DFT results

Crystal  Method  Remark  G_ads (harmonic), 10 Pa, 200 °C [eV]  G_ads (harmonic), 10 Pa, 300 °C [eV]  G_ads (harmonic), 10 Pa, 400 °C [eV]
AlI3 adsorbed on Al/Cu-terminated η2-CuAl(001) (axes b < c < a)  r2SCAN+rVV10//rev-vdW-DF2  the same calculation in rev-vdW-DF2 missed its lab check on binding energies  -1.26  -0.99  -0.73